Calculated properties

glassy TiSi2O6, one CH4 molecule, lowest-energy interstitial site of one cell, centre 2.75 Å from the nearest pristine host atom, shortest contact with the host H···O 2.48 Å, static configuration | r2SCAN+rVV10 (remark: a learned potential made the glass; bonds of the glass change; counted from a lower form of the glass) | harmonic wavenumber of the guest with the glass held still (highest mode) 3190 cm-1 | harmonic wavenumber of the guest with the glass held still (2nd highest mode) 3170 cm-1 | harmonic wavenumber of the guest with the glass held still (3rd highest mode) 3150 cm-1 | harmonic wavenumber of the guest with the glass held still (4th highest mode) 3040 cm-1 | harmonic wavenumber of the guest with the glass held still (5th highest mode) 1560 cm-1 | harmonic wavenumber of the guest with the glass held still (6th highest mode) 1540 cm-1
A-type lanthanum oxide, Si_La–F_O center, +2 charge state, 6-fold coordinated O site, Cs symmetry | DFT (r2SCAN) | mean distance from Si to 4 O neighbours (for the defect's Si, 70-site cell, one k-point) 1.658 Å | bond length F-La (the shortest at the defect, 70-site cell, one k-point) 2.554 Å | net spin moment 0 μB
ZrO2(-111) (monoclinic, hydroxylated, bridging OH at 4.5 nm⁻²), C atom (bonded to 2 F and 2 C; one of 4 alike) of intact adsorbed octafluorocyclobutane, 0.75 nm⁻² coverage | PBEsol ΔSCF on r2SCAN+rVV10 geometries (remark: not checked against measurements) | core-level C 1s binding-energy shift (relative to C bonded to 2 F and 2 C in gaseous C4F8) -0.63 eV
wurtzite AlN (space group P63mc), Pt on Al's site, charge -2, spin 1/2, about C1 symmetry, nucleus: N with 3 Al at 1.80 to 1.85 Å and 1 Pt at 2.18 Å, 2.18 Å from the atom with the most spin | r2SCAN on HSE06 geometries (remark: in a test radical the isotropic part was over 25% off the all-electron value) | isotropic ¹⁴N hyperfine coupling a 13.7 MHz | axial ¹⁴N hyperfine coupling b (A∥ = a + 2b) 5.44 MHz
(-111) surface of monoclinic HfO2, hydroxylated with 2.3 terminal and 2.3 bridging OH per nm², reaction O-H* + TiF4 → O-TiF3* + HF (first ligand exchange), computational cell spanning 1.31 nm^2 | HSE06-D3(BJ)//r2SCAN+rVV10 | computed gap of the thin slab with its surface states (before the step) 5.93 eV | highest occupied level of the slab (before the step, relative to vacuum) -7.76 eV | lowest unoccupied level of the slab (before the step, relative to vacuum) -1.83 eV | computed gap of the thin slab with its surface states (at the transition state) 4.81 eV | computed gap of the thin slab with its surface states (after the step, with any gaseous product gone) 5.31 eV | highest occupied level of the slab (after the step, with any gaseous product gone, relative to vacuum) -8.37 eV
amorphous oxide with a metal composition of In:Ga:Zn = 1:2:1, Ga atom (with a share of the trapped electrons; neighbours O at 1.86, 1.88 and 1.91 Å; nearest metal In at 2.76 Å; 1.31 Å from the defect) at an O vacancy with one H 3.9 Å away (charge -1; as H on metal; the missing O was bonded to 2 Ga and 1 Zn; the metals nearest to the vacant site are Ga at 1.3 Å, Ga at 2.1 Å, In at 2.1 Å, Ga at 3.3 Å and Ga at 3.4 Å) | LAK on r2SCAN geometries (remark: such values missed their lab check; a learned potential made the glass; metals trap two of the electrons, and in HSE06 such forms are almost never as stable as charge +1) | quadrupole coupling C_Q of ⁷¹Ga -15.1 MHz | field-gradient asymmetry η 0.56
α-cristobalite SiO2(101) with 4.9 single silanols per nm², band of the bend of OH bonded to Si (mixed with the bend of CH bonded to two C and Hf; one mode per cell) at the reacting site after the step O-Hf(C5H5)2Cl* + H2O → O-Hf(C5H5)2(OH)* + HCl (earlier: HfCp2Cl2 binds at O-H and loses Cl as HCl), 1.6 nm² cell | r2SCAN+rVV10 (remark: such values missed their lab check in r2SCAN+rVV10; the product may have lower forms) | harmonic wavenumber 1113 cm-1
hexagonal gallium nitride, Zn_Ga–Ca_Ga center, charge -1, spin 1/2, about Cs symmetry, nucleus: Ga with 4 N at 1.91 to 1.96 Å, 3.42 Å from the atom with the most spin, mean of 2 alike | hybrid DFT (HSE06) (remark: the isotropic part lacks core polarization) | isotropic ⁶⁹Ga hyperfine coupling a -6.80 MHz | axial ⁶⁹Ga hyperfine coupling b (A∥ = a + 2b) 0.42 MHz